Calculated properties

| formula | space group | system | method | remark | result |
|---|---|---|---|---|---|
| CaZnOS | P63mc, no. 186 | -1.5% uniaxial strain parallel to [11-20] | SCAN+rVV10 | - | strain energy per atom 1.226 meV/atom; longitudinal stress in uniaxial tension (+) or compression (−) -1.606 GPa |
| InTaSe4 | P2/c | +2% uniaxial strain along [100] | r2SCAN meta-GGA | - | strain energy per atom 1.651 meV/atom; longitudinal stress in uniaxial tension (+) or compression (−) 1.091 GPa; electronic density of states near the Fermi level (within about 0.4 eV) 0.127 states/eV per atom |
| CaMnSi2O6 | R-3, no. 148 | -2% uniaxial strain parallel to [11-20] | SevenNet-l3i5 (machine-learned potential) | - | strain energy per atom 1.773 meV/atom; longitudinal stress in uniaxial tension (+) or compression (−) -2.120 GPa |
| Sr3Ca5As4 | C2, no. 5 | strained +1.12% in shear between [010] and [001] | r2SCAN meta-GGA | - | strain energy per atom -0.045 meV/atom; shear stress σ_s 0.170 GPa |
| Mg2NiN2 | C2/m, no. 12 | +3% biaxial strain in (001), no Poisson relaxation | PET-MAD-S 1.6 (machine-learned potential) | - | strain energy per atom 17.75 meV/atom; mean in-plane stress (negative in compression) 7.442 GPa |
| RbK2LaBr6 | R3, no. 146 | (0001) biaxial strain, ε = +0.5% | WC | - | strain energy per atom 0.135 meV/atom; mean in-plane stress (negative in compression) 0.107 GPa |
| CrB | Cmcm | +1.2% shear strain between [100] and [010] | SevenNet-l3i5 (machine-learned potential) | - | strain energy per atom 0.554 meV/atom; shear stress σ_s 1.798 GPa |
| AuTlBr4 | C2/m, no. 12 | (010) biaxial strain, ε = -0.75% | rVV10 | - | strain energy per atom 0.384 meV/atom; mean in-plane stress (negative in compression) -0.250 GPa |
| Rb2Ga2SiGe | P-6m2, no. 187 | +3% biaxial strain in (0001), no Poisson relaxation | DFT-LDA | - | strain energy per atom 18.88 meV/atom; mean in-plane stress (negative in compression) 3.147 GPa |
| Zn2CdHgS3Se | Amm2 | +2.25% biaxial strain in the (100) plane, other dimensions held | PET-OMat-S (machine-learned potential) | - | strain energy per atom 9.669 meV/atom; mean in-plane stress (negative in compression) 2.706 GPa |
| Mg4Mn4Si3Ge | I4mm, no. 107 | +0.5% uniaxial strain parallel to [110] | PET-OMat-S (machine-learned potential) | not the ground state | strain energy per atom 0.117 meV/atom; longitudinal stress in uniaxial tension (+) or compression (−) 0.463 GPa |
| ScGa2AlN4 | Amm2, no. 38 | uniaxially strained by +1.5% along [100], zero transverse strain | r2SCAN meta-GGA | - | strain energy per atom 2.500 meV/atom; longitudinal stress in uniaxial tension (+) or compression (−) 4.745 GPa |